We ran r2SCAN+rVV10 shifted to the HSE06 gap on CuSbSe3Sn (P2_1/m) and found that its refractive index at long wavelengths is 4.76, its electronic permittivity is 22.7, its refractive index at 589 nm is 4.57, its birefringence at long wavelengths is 0.951, its birefringence at 589 nm is 0.621 and its onset of direct absorption at 1 per μm is 0.86 eV.